Computed values

With r²SCAN, we obtain for the orthorhombic CdAlSiAs₃ (001) surface (C222₁) a surface energy of 0.8 J/m2.

With r²SCAN, we obtain for monoclinic ScSbO₄ (P2₁/c) (temperature: 300) a lattice thermal conductivity in its best direction at 300 K by the Boltzmann equation in r2SCAN of 24.51 W/(m K), a mean lattice thermal conductivity with one isotope of each element at 300 K by the Boltzmann equation in r2SCAN of 21.88 W/(m K), a share of the heat-carrying phonons' scattering that is by four-phonon collisions at 300 K by the Boltzmann equation in r2SCAN of 2.9 %, a free path beyond which half of the heat is carried at 300 K by the Boltzmann equation in r2SCAN of 71.1 nm, a lattice thermal conductivity along a at 300 K by the Boltzmann equation in r2SCAN of 20.45 W/(m K) and a lattice thermal conductivity along b at 300 K by the Boltzmann equation in r2SCAN of 20.43 W/(m K).